DFT results

DFT-r2SCAN run on vaterite-type DyBO3 (space group #15) finished: crystal density = 6.77 g/cc, energy relative to competing phases = -73 meV atom⁻¹; vs lab value: DyBO3 (L-DyBO3 (vaterite-type, L-YBO3 structure)): density = 6.68 g/cm³
r²SCAN+rVV10 run on Nb3PoBr3Cl4 (space group #156) finished: crystal density = 4.91 g/cc, energy relative to competing phases = 34 meV atom⁻¹, crystal binding energy relative to isolated atoms = 4.22 eV atom⁻¹
DFT-r2SCAN run on TiGeO4 (space group #65) finished: crystal density = 5.17 g/cc, energy relative to competing phases = 15 meV atom⁻¹, crystal binding energy relative to isolated atoms = 5.88 eV atom⁻¹
DFT-r2SCAN run on BaGeAs2 (space group #122) finished: crystal density = 5.24 g/cc, energy relative to competing phases = 42 meV atom⁻¹, crystal binding energy relative to isolated atoms = 3.63 eV atom⁻¹
r²SCAN+rVV10 run on CuTe5 (space group #63) finished: crystal density = 6.78 g/cc, energy relative to competing phases = 64 meV atom⁻¹, crystal binding energy relative to isolated atoms = 2.71 eV atom⁻¹, electronic density of states at the Fermi level N(E_F) = 0.46 per eV per atom
DFT-PBEsol run on Sc3As2S (space group #71) finished: crystal density = 4.64 g/cc, electronic density of states at the Fermi level N(E_F) = 0.28 per eV per atom
DFT-r2SCAN run on Rh3NiNd2Ge4 (space group #115) finished: crystal density = 8.84 g/cc, energy relative to competing phases = 39 meV atom⁻¹, electronic density of states at the Fermi level N(E_F) = 0.74 per eV per atom
DFT-r2SCAN run on NbTiB4 (space group #191) finished: crystal density = 5.75 g/cc, energy relative to competing phases = -4 meV atom⁻¹, crystal binding energy relative to isolated atoms = 6.93 eV atom⁻¹, electronic density of states at the Fermi level N(E_F) = 0.23 per eV per atom
DFT-r2SCAN run on CoReB (space group #62), non-spin-polarized finished: crystal density = 14.48 g/cc, crystal binding energy relative to isolated atoms = 6.37 eV atom⁻¹, electronic density of states at the Fermi level N(E_F) = 0.62 per eV per atom
DFT-r2SCAN run on KCrF3 (space group Pnma) finished: crystal density = 3.39 g/cc, crystal binding energy relative to isolated atoms = 4.27 eV atom⁻¹
DFT-r2SCAN run on BeMg7Si16O40 (space group #3) finished: crystal density = 2.31 g/cc, energy relative to competing phases = 42 meV atom⁻¹, crystal binding energy relative to isolated atoms = 6.19 eV atom⁻¹
r²SCAN+rVV10 run on Si3B4O12 (space group #1) finished: crystal density = 2.29 g/cc, crystal binding energy relative to isolated atoms = 6.61 eV atom⁻¹